Compound, Symmetry, Case, Functional, Density of states within about 0.4 eV of the Fermi level [states/eV per atom]
tetragonal TaSiAs, "P4/nmm, tetragonal", "neutral boron interstitial, under +1% of biaxial strain in the (001) plane, 24-atom cell", SCAN, 0.223